{"compound": "third transition state for Sn–O bond cleavage in Sn(OH)3-OSn(OH)3 (SnO2 cluster model) by H3PO4 in water", "system": "no further explicit waters, etchant at 1 mol/L, a path on which the metal first binds the new group; at this point: Sn-O breaks", "method": "B3LYP-D4/C-PCM", "length of the Sn–O bond to the leaving group [Å]": 2.191, "unsigned wavenumber of the imaginary mode [cm^-1]": 59}